{"compound": "low-density a-InGaZnO4 model with ρ = 5.24 g·cm⁻³", "system": "Ga atom (neighbours O at 1.82, 1.85, 1.86 and 1.91 Å; nearest metal Ga at 2.76 Å; 1.93 Å from the defect) at an O vacancy (charge +2; the missing O was bonded to 1 In and 2 Ga; nearest metals Ga at 1.9 Å, Ga at 2.2 Å, In at 2.7 Å, Ga at 3.2 Å and Zn at 3.5 Å)", "method": "HSE06 on r2SCAN geometries", "remark": "such values missed their lab check; a learned potential made the glass", "C_Q(⁷¹Ga) [MHz]": 29.7, "asymmetry parameter of the nuclear quadrupole interaction": 0.20}